First-principles data

When AgAsLaPZn (P3m1) is calculated with HSE06, the theoretical bandgap energy is 0.84 eV.

When Ti4Ru5Sb2 (P3m1) is calculated with r2SCAN, the net spin moment is 0.00 μB/atom.